Calculated properties

## orthorhombic SrV2O5 (Pmmn), temperature: 300, mass of: Sr, mass: 40.0
Boltzmann equation in r²SCAN+U, with Sr's mass set to 40 results
mean relative phonon linewidth at 300 K (BTE, r2SCAN+U, one element's mass changed): 1.38 %
κ_C/(κ_P + κ_C) at T = 300 K (phonon BTE, r2SCAN+U, mass substitution on one element): 3.74 %
four-phonon scattering fraction for heat-carrying phonons at 300 K (BTE, r2SCAN+U, one element's mass changed): 5.4 %
mean free path above which phonons carry half of the heat at 300 K (Boltzmann transport equation, r²SCAN+U, altered mass for one element): 24.6 nm

## rhombohedral CuFeO2, temperature: 300, mass of: Cu, mass: 16.0
Boltzmann equation in r²SCAN+U, with Cu's mass set to 16 results
mean relative phonon linewidth at 300 K (BTE, r2SCAN+U, one element's mass changed): 1.77 %
κ_C/(κ_P + κ_C) at T = 300 K (phonon BTE, r2SCAN+U, mass substitution on one element): 1.01 %
four-phonon scattering fraction for heat-carrying phonons at 300 K (BTE, r2SCAN+U, one element's mass changed): 13.9 %
mean free path above which phonons carry half of the heat at 300 K (Boltzmann transport equation, r²SCAN+U, altered mass for one element): 117.1 nm

## trigonal Ca2VO3 (P-3m1), temperature: 300, mass of: V, mass: 180.0
Boltzmann equation in r²SCAN+U, with V's mass set to 180 results
mean relative phonon linewidth at 300 K (BTE, r2SCAN+U, one element's mass changed): 1.10 %
κ_C/(κ_P + κ_C) at T = 300 K (phonon BTE, r2SCAN+U, mass substitution on one element): 1.00 %
four-phonon scattering fraction for heat-carrying phonons at 300 K (BTE, r2SCAN+U, one element's mass changed): 7.0 %
mean free path above which phonons carry half of the heat at 300 K (Boltzmann transport equation, r²SCAN+U, altered mass for one element): 52.1 nm

## 2H-AgFeO2 (P6_3/mmc), temperature: 300, mass of: Ag, mass: 300.0
Boltzmann equation in r²SCAN+U, with Ag's mass set to 300 results
mean relative phonon linewidth at 300 K (BTE, r2SCAN+U, one element's mass changed): 1.78 %
κ_C/(κ_P + κ_C) at T = 300 K (phonon BTE, r2SCAN+U, mass substitution on one element): 0.64 %
four-phonon scattering fraction for heat-carrying phonons at 300 K (BTE, r2SCAN+U, one element's mass changed): 16.7 %
mean free path above which phonons carry half of the heat at 300 K (Boltzmann transport equation, r²SCAN+U, altered mass for one element): 57.4 nm

## monoclinic CuCdMn2O6 (C2/m), temperature: 300, mass of: Cd, mass: 200.6
Boltzmann equation in r²SCAN+U, with Cd's mass set to 200.6 results
mean relative phonon linewidth at 300 K (BTE, r2SCAN+U, one element's mass changed): 1.33 %
κ_C/(κ_P + κ_C) at T = 300 K (phonon BTE, r2SCAN+U, mass substitution on one element): 2.99 %
four-phonon scattering fraction for heat-carrying phonons at 300 K (BTE, r2SCAN+U, one element's mass changed): 7.2 %
mean free path above which phonons carry half of the heat at 300 K (Boltzmann transport equation, r²SCAN+U, altered mass for one element): 13.6 nm

## monoclinic VB2O4 (C2/c), temperature: 300, mass of: V, mass: 16.0
Boltzmann equation in r²SCAN+U, with V's mass set to 16 results
mean relative phonon linewidth at 300 K (BTE, r2SCAN+U, one element's mass changed): 0.36 %
κ_C/(κ_P + κ_C) at T = 300 K (phonon BTE, r2SCAN+U, mass substitution on one element): 0.60 %
four-phonon scattering fraction for heat-carrying phonons at 300 K (BTE, r2SCAN+U, one element's mass changed): 2.1 %
mean free path above which phonons carry half of the heat at 300 K (Boltzmann transport equation, r²SCAN+U, altered mass for one element): 83.3 nm

## rhombohedral Cu11Mn13O32 (R3), temperature: 300, grain: 50, mass of: Cu, mass: 300.0
Boltzmann equation in r²SCAN+U, with Cu's mass set to 300 results
mean relative phonon linewidth at 300 K (BTE, r2SCAN+U, one element's mass changed): 2.71 %
κ_C/(κ_P + κ_C) at T = 300 K (phonon BTE, r2SCAN+U, mass substitution on one element): 29.08 %
four-phonon scattering fraction for heat-carrying phonons at 300 K (BTE, r2SCAN+U, one element's mass changed): 10.4 %
mean free path above which phonons carry half of the heat at 300 K (Boltzmann transport equation, r²SCAN+U, altered mass for one element): 51.2 nm

## SmCrO3 (Pnma), temperature: 300, mass of: Sm, mass: 45.0
Boltzmann equation in r²SCAN+U, with Sm's mass set to 45 results
mean relative phonon linewidth at 300 K (BTE, r2SCAN+U, one element's mass changed): 1.13 %
κ_C/(κ_P + κ_C) at T = 300 K (phonon BTE, r2SCAN+U, mass substitution on one element): 4.14 %
four-phonon scattering fraction for heat-carrying phonons at 300 K (BTE, r2SCAN+U, one element's mass changed): 5.7 %
mean free path above which phonons carry half of the heat at 300 K (Boltzmann transport equation, r²SCAN+U, altered mass for one element): 45.2 nm

## cubic MgMo2O4 (Fd-3m), temperature: 300, grain: 50, mass of: Mg, mass: 300.0
Boltzmann equation in r²SCAN+U, with Mg's mass set to 300 results
mean relative phonon linewidth at 300 K (BTE, r2SCAN+U, one element's mass changed): 0.74 %
κ_C/(κ_P + κ_C) at T = 300 K (phonon BTE, r2SCAN+U, mass substitution on one element): 2.12 %
four-phonon scattering fraction for heat-carrying phonons at 300 K (BTE, r2SCAN+U, one element's mass changed): 13.1 %
mean free path above which phonons carry half of the heat at 300 K (Boltzmann transport equation, r²SCAN+U, altered mass for one element): 129.9 nm

## SrMnO2I (Cmcm), temperature: 300, mass of: I, mass: 35.5
Boltzmann equation in r²SCAN+U, with I's mass set to 35.5 results
mean relative phonon linewidth at 300 K (BTE, r2SCAN+U, one element's mass changed): 1.78 %
κ_C/(κ_P + κ_C) at T = 300 K (phonon BTE, r2SCAN+U, mass substitution on one element): 4.14 %
four-phonon scattering fraction for heat-carrying phonons at 300 K (BTE, r2SCAN+U, one element's mass changed): 10.2 %
mean free path above which phonons carry half of the heat at 300 K (Boltzmann transport equation, r²SCAN+U, altered mass for one element): 13.0 nm

## Dy3CrO6 (R-3), temperature: 300, grain: 50, mass of: Dy, mass: 40.0
Boltzmann equation in r²SCAN+U, with Dy's mass set to 40 results
mean relative phonon linewidth at 300 K (BTE, r2SCAN+U, one element's mass changed): 0.82 %
κ_C/(κ_P + κ_C) at T = 300 K (phonon BTE, r2SCAN+U, mass substitution on one element): 3.44 %
four-phonon scattering fraction for heat-carrying phonons at 300 K (BTE, r2SCAN+U, one element's mass changed): 2.3 %
mean free path above which phonons carry half of the heat at 300 K (Boltzmann transport equation, r²SCAN+U, altered mass for one element): 65.2 nm

## tetragonal Mg6HgMnO8 (P4/mmm), temperature: 300, grain: 20, mass of: Hg, mass: 65.4
Boltzmann equation in r²SCAN+U, with Hg's mass set to 65.4 results
mean relative phonon linewidth at 300 K (BTE, r2SCAN+U, one element's mass changed): 5.04 %
four-phonon scattering fraction for heat-carrying phonons at 300 K (BTE, r2SCAN+U, one element's mass changed): 12.9 %
mean free path above which phonons carry half of the heat at 300 K (Boltzmann transport equation, r²SCAN+U, altered mass for one element): 10.3 nm